Computed values

formula  symmetry  method  result
CsSnF3 (cesium tin fluoride)  #62  r2SCAN meta-GGA  bandgap pressure coefficient α_P -3.7 meV/GPa; computed dE_g/d ln V 0.05 eV; computed direct-gap volume deformation potential a_V 0.14 eV; hydrostatic bulk modulus 13.8 GPa
MgSeO3 (magnesium selenite)  #62  r2SCAN meta-GGA  bandgap pressure coefficient α_P -6.9 meV/GPa; computed dE_g/d ln V 0.64 eV; computed direct-gap volume deformation potential a_V 0.35 eV; hydrostatic bulk modulus 93.2 GPa
Ag2VO2(AsO4)  #2  r2SCAN meta-GGA  bandgap pressure coefficient α_P 13.6 meV/GPa; computed dE_g/d ln V -0.73 eV; computed direct-gap volume deformation potential a_V -0.64 eV; hydrostatic bulk modulus 53.8 GPa
BaMgO2  #129  r2SCAN meta-GGA  bandgap pressure coefficient α_P 12.5 meV/GPa; computed dE_g/d ln V -1.24 eV; computed direct-gap volume deformation potential a_V -1.04 eV; hydrostatic bulk modulus 99.0 GPa
Ba3CeRe2N8  #164  r2SCAN meta-GGA  bandgap pressure coefficient α_P 32.9 meV/GPa; computed dE_g/d ln V -2.81 eV; computed direct-gap volume deformation potential a_V -3.17 eV; hydrostatic bulk modulus 85.5 GPa
Zn3Mn2O7  Cmc21  r2SCAN+U  bandgap pressure coefficient α_P 21.5 meV/GPa; computed dE_g/d ln V -4.39 eV; computed direct-gap volume deformation potential a_V -3.08 eV; volume dependence of the magnetic moment, ∂ln m/∂ln V 0.67; hydrostatic bulk modulus 204 GPa
stannite Cu2HgSiTe4  #121  r2SCAN+rVV10  bandgap pressure coefficient α_P 22.2 meV/GPa; computed dE_g/d ln V -1.27 eV; computed direct-gap volume deformation potential a_V -2.70 eV; hydrostatic bulk modulus 57.0 GPa
BaAu(SeO3)2  #15  r2SCAN meta-GGA  bandgap pressure coefficient α_P -18.3 meV/GPa; computed dE_g/d ln V 0.48 eV; computed direct-gap volume deformation potential a_V 0.23 eV; volume dependence of the magnetic moment, ∂ln m/∂ln V 0.32; hydrostatic bulk modulus 26.0 GPa
Na3Fe(CO3)(PO4) (sodium iron carbonophosphate)  #11  r2SCAN+U  bandgap pressure coefficient α_P 27.4 meV/GPa; computed dE_g/d ln V -1.92 eV; computed direct-gap volume deformation potential a_V -1.92 eV; volume dependence of the magnetic moment, ∂ln m/∂ln V 0.01; hydrostatic bulk modulus 69.9 GPa
ZnSn(BO3)2  #148  r2SCAN meta-GGA  bandgap pressure coefficient α_P 47.0 meV/GPa; computed dE_g/d ln V -7.67 eV; hydrostatic bulk modulus 163 GPa
Yb2Be2NiSi2O10  #14  r2SCAN+U  bandgap pressure coefficient α_P 17.0 meV/GPa; computed dE_g/d ln V -2.78 eV; computed direct-gap volume deformation potential a_V -2.84 eV; volume dependence of the magnetic moment, ∂ln m/∂ln V -0.17; hydrostatic bulk modulus 164 GPa
CsOH·2H2O  #29  r2SCAN meta-GGA  bandgap pressure coefficient α_P 233 meV/GPa; computed dE_g/d ln V -5.05 eV; computed direct-gap volume deformation potential a_V -5.08 eV; hydrostatic bulk modulus 21.6 GPa